A neutral Nb vacancy in ZrNbTe4 in C2/m (36-atom cell) was studied in r2SCAN+D3(BJ), where its mean radial displacement of the defect's first coordination shell (positive outward) equals 0.008 angstrom and its maximum host-atom displacement equals 0.138 angstrom.

Va_{Zn}^0 (4-fold site) in V2ZnO4 in No. 160 (28 atoms per supercell, pure elements as reference) was studied in N12 (remark: doubtful: it includes the strain energy of another functional's geometry), where its energy of formation equals 1.80 eV.

Li substituting for Cu in CoPtPdCu in P4mm (1 in 8) was studied in r2SCAN meta-GGA, where its lattice constant a equals 2.722 angstrom, its c lattice constant equals 7.176 angstrom, its average distance from the dopant site to its 12 nearest neighbors equals 2.673 angstrom and its change in average atomic volume equals -0.018 %.

Zn_{Te}^0 (next to 3 Cd and 1 Zn) in Zn4Cd4S5Te3 in No. 156 (simulation box of 48 atoms) was studied in HSE06 hybrid DFT, where its computed largest spacing between adjacent energy levels near the Fermi level equals 0.914 eV and its computed HOMO-LUMO gap equals 0.914 eV.

InAl3Ru4Mg8 in No. 44 was studied in DFT (PBEsol), where its density of states within about 0.4 eV of the Fermi energy equals 0.529 states/eV per atom and its mixing enthalpy with respect to P63/mmc Mg2RuIn and P63/mmc Mg2RuAl equals 5.784 meV/atom.

LaLuO3 in P3m1 was studied in DFT (PBEsol), where its mean atomic volume equals 14.3 A^3/atom.

Within SG4, Ti2GeO6(010) surface in No. 15 (12.3 Å thick) is found to have a VBM depth below vacuum of 6.35 eV.

Sn2RhCa(001) surface in No. 63 (11.2 Å thick) was studied in DFT-LDA, where its density of states within about 0.2 eV of the Fermi energy equals 0.518 states/eV per atom.

Within HSE06 hybrid DFT, a (11-20) thin film of NiCo2Si3 (t_film ≈ 8 Å, surface ∥ parent {110}_cubic) is found to have a density of states within about 0.2 eV of the Fermi energy of 0.381 states/eV per atom.

Within HSE06 hybrid DFT, Cd substituting for Hg in AgHg2InTe4 in I-42m (1 in 8) is found to have a computed largest spacing between adjacent energy levels near the Fermi level of 0.531 eV and a computed HOMO-LUMO gap of 0.531 eV.

Within DFT (PBEsol), Va_{Bi}^0 (site 1 of 2) in ZrBi2CaO6 in No. 146 (30 atoms per supercell, pure elements as reference) is found to have an energy of formation of 4.97 eV.

Ga substituting for B in PdNi2B in Cmcm (1 in 6) was studied in r2SCAN meta-GGA, where its substitution energy equals 0.65 eV.

Within r2SCAN meta-GGA, LaMn6Sn4Ge2 in P6/mmm (remark: doubtful; without LO-TO splitting) is found to have a highest optical phonon frequency at Γ of 248 cm^-1.

Within r2SCAN meta-GGA, BiAgBaSe3(010) surface in No. 11 (4.3 Å thick) is found to have a surface energy of 0.42 J/m².

A (101) thin film of Zn4Cu4Ca (slab thickness of about 11 Å, surface indexed in the ordered cell) was studied in DFT (PBEsol), where its computed bandgap equals 0.00 eV.

Within DFT (PBEsol), Ga2PdHf(100) surface in No. 62 (16.3 Å thick) is found to have a surface energy of 1.98 J/m².

Within MACE-MPA-0 (machine-learned potential), CoVSrP2 in No. 119 is found to have a mean atomic volume of 18.0 A^3/atom.

Within rVV10, a two-dimensional (2D) nanosheet of VHfSe3Te in No. 8 (2L) is found to have a cleavage energy E_cl of 0.41 J/m².

Sc_{Ta} (site 2 of 4) in AlRuTa8C6 in No. 187 (12.5% Sc-doped) was studied in r2SCAN-L, where its density of states within about 0.4 eV of the Fermi energy equals 0.375 states/eV per atom.

MgAg2Zn in Fm-3m was studied in vdW-DF3-opt2, where its density of states within about 0.2 eV of the Fermi energy equals 0.260 states/eV per atom and its Fermi velocity averaged over the Fermi surface equals 13.47 10⁵ m/s.

Within DFT (PBEsol), Te_{Cd} in cadmium tin phosphide chalcopyrite (substitution level 1/8) is found to have a substitution energy of 2.24 eV.

Within PET-MAD-S 1.6 (machine-learned potential), Rb_{Cs} in InCs2F5 in No. 123 (substitution level 1/8) is found to have a substitution energy of 0.17 eV.

Within HSE06 hybrid DFT, Cu_{Co} (site 1 of 3) in Al6Co5Ir in No. 12 (substitution level 1/15) (remark: doubtful: it includes the strain energy of another functional's geometry) is found to have a substitution energy of 1.17 eV.

Within r2SCAN meta-GGA, Nb2O2F3(001) surface in No. 15 (8.1 Å thick) is found to have a density of states within about 0.2 eV of the Fermi energy of 0.406 states/eV per atom.

Zn6Te5S in No. 157 was studied in PET-OMAD-S (machine-learned potential), where its bulk modulus equals 52 GPa.

Mn_{Ta} in C14 Co2Ta (substitution level 1/12) was studied in r2SCAN meta-GGA, where its substitution energy equals -0.35 eV.

AlTi5Sb2(101) surface in No. 140 (11.5 Å thick) was studied in HISS, where its density of states within about 0.2 eV of the Fermi energy equals 0.447 states/eV per atom.

Within HSE06 hybrid DFT, the (010) surface of Pt3Si in C2/m (11.7 Å film) is found to have a density of states within about 0.2 eV of the Fermi energy of 0.335 states/eV per atom.

Within HSE06 hybrid DFT, Cl substituting for Te in stannite Cu2CdSiTe4 in I-42m (1 in 16) is found to have a computed largest spacing between adjacent energy levels near the Fermi level of 0.812 eV, a computed HOMO-LUMO gap of 0.812 eV, a net spin magnetic moment per cell of 1 μ_B and a largest on-site spin moment of 0.316 μ_B.

Va_{N}^0 in Zr3N2 in No. 167 (simulation box of 30 atoms) was studied in r2SCAN meta-GGA, where its density of states within about 0.4 eV of the Fermi energy equals 0.536 states/eV per atom.

Within r2SCAN meta-GGA, Cu2Co3 in No. 166 is found to have a lattice constant a of 2.476 angstrom, a c lattice constant of 31.27 angstrom, a mass per unit volume of 9.118 g/cm3, a mean nearest-neighbor separation of 2.454 angstrom and a minimum interatomic distance of 2.421 angstrom.

Sn_{Nb} in ordered Ta0.5Nb0.5C in No. 187 (substitution level 1/8) was studied in DFT (PBEsol) (remark: doubtful), where its density of states within about 0.4 eV of the Fermi energy equals 0.351 states/eV per atom.